Computed values

r²SCAN run on orthorhombic Ti₄CuC₂ (Cmcm) finished: plasma energy ħω_p = 2.75 eV, Fermi-surface rms average of vF = 2.64 ×10⁵ m/s, product of electrical resistivity ρ and carrier mean free path λ = 18.5 ×10⁻¹⁶ Ω m², smallest principal plasma frequency = 1.90 eV, maximum Drude plasma frequency = 3.82 eV, electrical resistivity times electron mean free path (ρ·λ) for transport along the best axis = 9.96 ×10⁻¹⁶ Ω m²
HSE06 run on triclinic LiCoF₆ (P-1) finished: theoretical band gap = 2.79 eV
r²SCAN run on tetragonal TlSmMo₂O₈ (P4/nnc) (remark: 4f levels left out) finished: distance to the convex hull = 0.0 meV/atom, ρ = 6.03 g/cc, formation energy with SOC = -2.423 eV atom⁻¹
r²SCAN run on tetragonal FePt₉Zn₂ (P4/mmm) finished: ρλ figure of merit along the worst transport axis = 20.6 ×10⁻¹⁶ Ω m²
r²SCAN run on tetragonal Rb₃PdH₅ (P4/mbm) finished: distance to the convex hull = 0.0 meV/atom, crystal binding energy relative to isolated atoms = 2.33 eV atom⁻¹, ρ = 3.40 g/cc
r²SCAN run on hexagonal Zr₅ZnSb₃ (P6₃/mcm) finished: average volume of zirconium atoms by Bader partitioning = 16.4 Å³, average volume of zinc atoms by Bader partitioning = 19.1 Å³, average volume of antimony atoms by Bader partitioning = 29.2 Å³
r²SCAN run on monoclinic PaPuZr₂N₄ (P2/m) finished: DOS at the Fermi level (SOC included) = 0.54 per eV per atom
r²SCAN run on tetragonal Y₂Pd₂Pb (P4/mbm) finished: interband contribution to ε2 at 0.5 eV = 53, interband contribution to ε2 at 0.75 eV = 46, interband contribution to ε2 at 1 eV = 36, interband contribution to ε2 at 1.25 eV = 20, interband contribution to ε2 at 1.5 eV = 18, interband contribution to ε2 at 2 eV = 17
r²SCAN run on cubic Nd₃Rh₄Ge₁₃ (Pm-3n) finished: Ge 4p orbital occupancy per atom = 2.5, occupied Ge 4p band centre relative to EF = -3.37 eV
r²SCAN+rVV10 run on 1T-VS2 (P-3m1) finished: saturation magnetization = 0.22 T, electron spin polarisation at εF = 63 %
r²SCAN+rVV10 run on monoclinic Rb₃NaU₂Se₆ (C2/m) finished: net magnetization = 0.33 Bohr magnetons per atom
r²SCAN+U run on rhombohedral Ni₂MnGeO₆ (R3) finished: Pugh's ratio B/G = 1.87, longitudinal wave velocity = 7.89 km/s, shear wave velocity = 4.41 km/s, mean sound velocity vm = 4.90 km/s, Debye temperature (ΘD) = 691 K, minimum lattice contribution to the thermal conductivity = 2.1 W m⁻¹ K⁻¹
r²SCAN run on monoclinic V₈C₃N₂ (C2/m) finished: V 3d orbital occupancy per atom = 3.7, occupied V 3d band centre relative to EF = -2.63 eV, C 2p orbital occupancy per atom = 3.3, occupied C 2p band centre relative to EF = -4.75 eV, N 2p orbital occupancy per atom = 4.1, occupied N 2p band centre relative to EF = -6.32 eV
r²SCAN run on LaNiRhZn (R3m) finished: La 5d orbital occupancy per atom = 2.2, occupied La 5d band centre relative to EF = -2.44 eV, La 4f orbital occupancy per atom = 0.2, occupied La 4f band centre relative to EF = -1.78 eV, Ni 3d orbital occupancy per atom = 8.9, occupied Ni 3d band centre relative to EF = -1.61 eV
r²SCAN run on rock-salt tin monophosphide finished: absorptive part ε2 of the interband dielectric function averaged from 800 to 2500 nm = 0.18
r²SCAN+rVV10 run on rhombohedral La₄C₂Se (R-3m) (remark: elastically unstable) finished: elastic tensor component C11 = 92.4 GPa, elastic tensor component C12 = 35.1 GPa, elastic tensor component C13 = 19.6 GPa, elastic tensor component C33 = 73.2 GPa, elastic tensor component C44 = -1.4 GPa, elastic tensor component C14 = 0.4 GPa
r²SCAN run on tetragonal Sc₂MoRh₅B₂ (P4/mbm) finished: Rh–B nearest-neighbor distance = 2.17 Å, Mo–Rh nearest-neighbor distance = 2.68 Å, Sc–B nearest-neighbor distance = 2.70 Å
r²SCAN run on A15 Nb₃Te finished: real relative permittivity (n² − k²) at 633 nm = 7.8, Im(ε) at 633 nm = 43
r²SCAN+U+rVV10 run on Tl3WBr2Cl6 (P-1) finished: effective mass of electrons = 1.40 m_e
r²SCAN run on hexagonal Gd₂Zn₆Ge₃ (P-62m) finished: bulk elastic modulus = 88 GPa
r²SCAN run on orthorhombic NaBeMnSe₃ (Cmcm) finished: cell volume per atom = 20.9 Å³/atom
r²SCAN+rVV10 run on KI2 (C2/m) finished: conduction-band effective mass at 10° from [10−1] = 0.27 m_e, conduction-band effective mass along b = 5.2 m_e
r²SCAN run on monoclinic Y₄CNSe₂ (P2/m) finished: cell volume per atom = 19.5 Å³/atom
HSE06 run on BaY3(BO3)4 (R32) finished: theoretical band gap = 0.00 eV